Computed values

crystal & space group & case & theory & result & experiment \\
\hline
Hf$_{2}$TiSe$_{4}$ & C2/m, no. 12 & - & r²SCAN+rVV10 & mass density 8.07 g/cm3; crystal binding energy relative to isolated atoms 5.56 eV per atom; DOS at the Fermi level 0.345 per eV per atom & - \\
La$_{6}$CoPd$_{2}$ & P2$_{1}$/c, no. 14 & - & r2SCAN meta-GGA & mass density 6.69 g/cm3; energy above the lowest-energy combination of other phases 38 meV atom⁻¹; crystal binding energy relative to isolated atoms 4.43 eV per atom; DOS at the Fermi level 1.03 per eV per atom & - \\
tetragonal GeO$_{2}$ & - & - & r2SCAN meta-GGA & mass density 6.22 g/cm3; energy above the lowest-energy combination of other phases -472 meV atom⁻¹; crystal binding energy relative to isolated atoms 5.00 eV per atom & density = 6.239 g/cm³ (α, tetragonal, 293 K), cohesive energy = 4.9919 eV per atom (tetragonal, 0 K) \\
Ho$_{2}$GaSi & P2$_{1}$/m, no. 11 & - & r2SCAN meta-GGA & mass density 7.99 g/cm3; energy above the lowest-energy combination of other phases -14 meV atom⁻¹; DOS at the Fermi level 0.54 per eV per atom & - \\
La$_{2}$SnTe & Cmcm, no. 63 & - & r2SCAN meta-GGA & mass density 6.51 g/cm3; energy above the lowest-energy combination of other phases 41 meV atom⁻¹; crystal binding energy relative to isolated atoms 4.74 eV per atom; DOS at the Fermi level 0.52 per eV per atom & - \\
Hf2Al & I4/mcm & - & DFT (PBEsol) & mass density 10.74 g/cm3; energy above the lowest-energy combination of other phases 66 meV atom⁻¹; DOS at the Fermi level 0.98 per eV per atom & density = 10.283 g/cm³ (X-ray) \\
Pa$_{4}$Al$_{3}$ & P6/mmm, no. 191 & - & r2SCAN meta-GGA & mass density 10.88 g/cm3; energy above the lowest-energy combination of other phases 38 meV atom⁻¹; crystal binding energy relative to isolated atoms 5.39 eV per atom; DOS at the Fermi level 1.29 per eV per atom & - \\
Sc$_{24}$Ge$_{8}$CN$_{16}$ & P$\bar{6}$m2, no. 187 & no spin & r2SCAN meta-GGA & mass density 4.64 g/cm3; crystal binding energy relative to isolated atoms 5.96 eV per atom; DOS at the Fermi level 0.215 per eV per atom & - \\
LaSb3O9 & Cmcm & - & r²SCAN+rVV10 & mass density 6.29 g/cm3; energy above the lowest-energy combination of other phases -56 meV atom⁻¹; crystal binding energy relative to isolated atoms 4.98 eV per atom & - \\
Hf$_{2}$ZrGeO$_{8}$ & I$\bar{4}$2m, no. 121 & - & r2SCAN meta-GGA & mass density 8.26 g/cm3; energy above the lowest-energy combination of other phases 11 meV atom⁻¹; crystal binding energy relative to isolated atoms 7.04 eV per atom & - \\
AuCa$_3$N & Pm$\bar{3}$m & - & r²SCAN+rVV10 & mass density 5.02 g/cm3; energy above the lowest-energy combination of other phases 31 meV atom⁻¹; crystal binding energy relative to isolated atoms 3.90 eV per atom; DOS at the Fermi level 0.48 per eV per atom & - \\
Ta$_{8}$Mo & I4/mmm, no. 139 & - & r2SCAN meta-GGA & mass density 16.06 g/cm3; energy above the lowest-energy combination of other phases 17 meV atom⁻¹; crystal binding energy relative to isolated atoms 7.74 eV per atom; DOS at the Fermi level 1.11 per eV per atom & - \\
CeFeCo & Imma, no. 74 & - & r2SCAN meta-GGA & mass density 8.85 g/cm3; energy above the lowest-energy combination of other phases 127 meV atom⁻¹; crystal binding energy relative to isolated atoms 4.48 eV per atom; DOS at the Fermi level 1.03 per eV per atom & - \\
ordered MgSe$_{0.2}$S$_{0.8}$ & I4/mmm, no. 139 & - & r²SCAN+rVV10 & mass density 3.02 g/cm3; energy above the lowest-energy combination of other phases 11 meV atom⁻¹; crystal binding energy relative to isolated atoms 4.05 eV per atom & - \\
MnFe6Ge & Fm-3m & - & r2SCAN meta-GGA & mass density 7.98 g/cm3; energy above the lowest-energy combination of other phases 100 meV atom⁻¹; crystal binding energy relative to isolated atoms 4.35 eV per atom; DOS at the Fermi level 0.68 per eV per atom & - \\
AgHg$_{2}$AlSe$_{4}$ & I$\bar{4}$2m, no. 121 & - & r²SCAN+rVV10 & mass density 6.66 g/cm3; energy above the lowest-energy combination of other phases 17 meV atom⁻¹; crystal binding energy relative to isolated atoms 2.87 eV per atom & - \\
Gd$_{2}$AgAl$_{3}$ & Pmm2, no. 25 & - & r2SCAN meta-GGA & mass density 6.40 g/cm3; energy above the lowest-energy combination of other phases 32 meV atom⁻¹; crystal binding energy relative to isolated atoms 4.08 eV per atom; DOS at the Fermi level 0.43 per eV per atom & - \\
Sc$_{3}$Mg$_{3}$Pd$_{2}$ & P4/mmm, no. 123 & - & r2SCAN meta-GGA & mass density 4.26 g/cm3; energy above the lowest-energy combination of other phases 18 meV atom⁻¹; crystal binding energy relative to isolated atoms 3.65 eV per atom; DOS at the Fermi level 0.45 per eV per atom & - \\
Hf32BC16N15 & R-3m & no spin & r2SCAN meta-GGA & mass density 13.10 g/cm3; crystal binding energy relative to isolated atoms 7.83 eV per atom; DOS at the Fermi level 0.166 per eV per atom & - \\
ordered W$_{0.8125}$Mo$_{0.1875}$ & Amm2, no. 38 & - & r2SCAN meta-GGA & mass density 17.52 g/cm3; energy above the lowest-energy combination of other phases 3 meV atom⁻¹; crystal binding energy relative to isolated atoms 7.53 eV per atom; DOS at the Fermi level 0.38 per eV per atom & - \\
MgGa & I4$_{1}$/a, no. 88 & - & r2SCAN meta-GGA & mass density 4.12 g/cm3; energy above the lowest-energy combination of other phases 8 meV atom⁻¹; crystal binding energy relative to isolated atoms 2.44 eV per atom; DOS at the Fermi level 0.31 per eV per atom & - \\
K$_{8}$Li$_{8}$Pb$_{7}$VF$_{48}$ & P312, no. 149 & - & PBE0 & mass density 3.88 g/cm3; energy above the lowest-energy combination of other phases 0 meV atom⁻¹ & - \\
Ca$_{2}$ZnO$_{3}$ & Cmc2$_{1}$, no. 36 & - & r2SCAN meta-GGA & mass density 3.65 g/cm3; energy above the lowest-energy combination of other phases 99 meV atom⁻¹; crystal binding energy relative to isolated atoms 4.94 eV per atom & - \\
HfZrTi2P2 & I4mm & - & r2SCAN meta-GGA & mass density 7.28 g/cm3; energy above the lowest-energy combination of other phases 9 meV atom⁻¹; crystal binding energy relative to isolated atoms 5.94 eV per atom; DOS at the Fermi level 0.42 per eV per atom & - \\